With optB88-vdW//rev-vdW-DF2, we obtain for the reaction NHNH* → NHN* + H* on N/Ti-terminated TiN(100) (remark: not checked against measurements) a reaction energy with each species adsorbed separately of 0.84 eV.
Calculations on the dissociation of adsorbed CH3N(C)CH2CH(CH3)O into adsorbed CH3N(C)CH2CH(CH2)O and H on Ni(111) with r2SCAN+rVV10//rev-vdW-DF2 (remark: not checked against measurements) yield a reaction energy with each species adsorbed separately of 0.63 eV.
Calculations on the reaction tmeda* → CH3N(CH2)CH2CH2N(CH3)CH3* + H* on Si-terminated CoSi2(111) (tmeda: tetramethylethylenediamine) with r2SCAN+rVV10//rev-vdW-DF2 (remark: not checked against measurements) yield a reaction energy with each species adsorbed separately of 0.09 eV.
Calculations on the reaction CH2C(O)CHC(CH2)O* + O* → CH2C(O)CHC(CH)O* + OH* on Co(0001) with r2SCAN+rVV10//rev-vdW-DF2 (remark: not checked against measurements; its magnetic state may differ from rev-vdW-DF2's) yield a reaction energy with each species adsorbed separately of 0.25 eV.
With HSE06-D3(BJ)//r2SCAN+rVV10, we obtain for the reaction Si-H* + MoO2Br2 → Si-(MoO2Br2·H)* on H-terminated Si(100)-(2×1), one H per surface dimer atom (1.18 nm² cell) (remark: not checked against measurements) an energy of the adsorbed products relative to the separated reactants of -0.94 eV.
With rev-vdW-DF2, we obtain for the dissociation of adsorbed MoOCl3 into adsorbed MoCl3 and O on Mo(110) (remark: this method puts whole depositions too far uphill) a reaction energy with each species adsorbed separately of 0.12 eV.
With rev-vdW-DF2//r2SCAN+rVV10, we obtain for the reaction Hf(NMe2)4 → Hf(NMe2)3* + NMe2* (Hf(NMe2)4 = tetrakis(dimethylamido)hafnium) on W(110) with a (2×1) array of threefold-coordinated O adatoms at a coverage of 0.5 ML (1.13 nm² cell) (remark: not checked against measurements) an energy of the adsorbed products relative to the separated reactants of -2.67 eV.
Calculations on SiI2N(C(CH3)(NCH(CH3)2))(CH(CH3)2)* dissociation to I* + SiIN(C(CH3)(NCH(CH3)2))(CH(CH3)2)* over the nickel-terminated (100) facet of δ-Ni2Si (lattice constants b < a < c) with r2SCAN+rVV10//rev-vdW-DF2 (remark: not checked against measurements) yield a reaction energy with each species adsorbed separately of -1.40 eV.
Calculations on the reaction SiF3* → SiF2* + F* on Ir(211) with RPBE//rev-vdW-DF2 (remark: not checked against measurements) yield a reaction energy with each species adsorbed separately of 0.51 eV.
Calculations on the reaction BH3(g) → BH2* + H* (dissociative adsorption) at the two atoms of one dimer (bare Si and bare Si) on clean silicon-terminated germanium (001) surface, 2×1 (2.56 nm² cell) with HSE06-D3(BJ)//r2SCAN+rVV10 (remark: not checked against measurements) yield a reaction energy from separated reactants to product of -2.09 eV.
With rev-vdW-DF2, we obtain for the reaction Co(iPr-dad)* → Co* + iPr-dad* on Co/Si-terminated CoSi(100) (iPr-dad: 1,4-diisopropyl-1,4-diazabutadiene) (remark: this method puts whole depositions too far uphill) a reaction energy with each species adsorbed separately of 0.78 eV.
With rev-vdW-DF2, we obtain for the reaction CuI* + Al* → AlI* + Cu* on Cu(111) (remark: this method puts whole depositions too far uphill) a reaction energy with each species adsorbed separately of -0.18 eV.
Calculations on the reaction O-SiH3* + H → O-SiH2* + H2 (hydrogen abstraction by a radical; following O-H* + SiH3(NiPr2) → O-SiH3* + HNiPr2; the grafted Si is bonded to one O of the surface) on α-cristobalite SiO2(101) surface with 4.9 single silanol groups/nm² (1.63 nm² cell) with RPBE//r2SCAN+rVV10 (remark: not checked against measurements) yield an energy of the separated products relative to the separated reactants of -0.68 eV, a net energy change for adsorption plus surface reaction, starting from separated reactants and excluding product desorption of -0.65 eV and an E_des of the gas-phase product of -0.04 eV.
With r2SCAN on r2SCAN+rVV10 geometries, we obtain for the reaction Si-O + H2 → Si-H + H-O of one molecule with one Si-O bond in glassy phosphosilicate network of composition Si32P4O74 with 0.125 P atoms per Si (at one 1.63 Å bond picked for a low transition state, with the attacked Si bonded to 4 O, and the leaving O to 2 Si at an angle of 127° to the bond) (remark: the same calculation in r2SCAN+rVV10 missed its lab check on reaction energies; the glass is a bond-switching model) an energy of reaction from the separated gas molecule and glass, negative when energetically favored of 1.03 eV.
With HSE06-D3(BJ)//r2SCAN+rVV10, we obtain for the reaction Hf(NMe2)3* → Hf(NMe2)2* + NMe2* (further dissociation; following Hf(NMe2)4 → Hf(NMe2)3* + NMe2*; the grafted Hf is bonded to three O of the surface) on unpassivated monoclinic HfO2(-111) surface (1.31 nm² cell) (remark: not checked against measurements) a ΔrE of 1.35 eV.
With optB88-vdW//rev-vdW-DF2, we obtain for the reaction cyclo[C(CH2CH3)(O)CCCHCH]* → cyclo[C(CH2CH3)(O)CCCCH]* + H* on Ru(10-15) (remark: not checked against measurements) a reaction energy with each species adsorbed separately of 0.12 eV.
With rev-vdW-DF2, we obtain for Cl–H bond cleavage in adsorbed HCl, leaving Cl* and H*, on NiAl(110) with mixed Al/Ni termination (remark: not checked against measurements) a reaction energy with each species adsorbed separately of -1.12 eV.
Calculations on the elementary step SiHCl* + * → SiH* + Cl* on NbSi2(10-12) with Si termination with rev-vdW-DF2 (remark: not checked against measurements) yield a reaction energy with each species adsorbed separately of -0.53 eV.
Calculations on splitting of CH2NH2* into CH2* + NH2* on the mixed aluminum/rhodium-terminated RhAl(110) surface with rev-vdW-DF2 (remark: not checked against measurements) yield a reaction energy with each species adsorbed separately of 0.15 eV.
Calculations on the elementary step SiHCl* + * → SiH* + Cl* on TaSi2(10-12) with Si termination with r2SCAN+rVV10//rev-vdW-DF2 (remark: not checked against measurements) yield a reaction energy with each species adsorbed separately of -0.47 eV.
Calculations on the reaction Al(N(CH3)2)2Br* → Al(N(CH3)2)Br* + N(CH3)2* on Al-terminated Al3Ta(110) with optB88-vdW//rev-vdW-DF2 (remark: this method puts whole depositions too far uphill) yield a reaction energy with each species adsorbed separately of 0.39 eV.
With HSE06-D3(BJ)//r2SCAN+rVV10, we obtain for the reaction RuCpEt(CO)2 → Ru(C5H5)Et(CO)* + CO (RuCpEt(CO)2 = dicarbonyl(cyclopentadienyl)(ethyl)ruthenium) on β-Si3N4(0001) surface with OH and NH densities of 6.0 and 6.0 nm⁻², respectively (1.50 nm² cell) (remark: not checked against measurements; the slab has a lower form) an energy of the adsorbed products relative to the separated reactants of 0.91 eV, an energy of the separated products relative to the separated reactants of 1.01 eV and an E_des of the gaseous product of 0.10 eV.
Calculations on the elementary step RuCl(CO)2* → RuCl(CO)* + CO* on the Ru/Si-terminated (110) surface of RuSi in the CsCl structure type with optB88-vdW//rev-vdW-DF2 (remark: this method puts whole depositions too far uphill) yield a reaction energy with each species adsorbed separately of -0.07 eV.
With rev-vdW-DF2//r2SCAN+rVV10, we obtain for the reaction NH2* + H* → NH3(g) (recombinative desorption) at two neighbouring top atoms (Sc-NH2 and Ga-H) on H-terminated GaN(0001) apart from the reaction site (H on three top atoms in four, 1.05 nm² cell) (remark: not checked against measurements; the surface rearranged as it relaxed) an E_rxn to fully separated products of 2.75 eV, a reaction energy to the adsorbed products, before desorption of 1.32 eV and a desorption energy of the gas-phase product of 1.43 eV.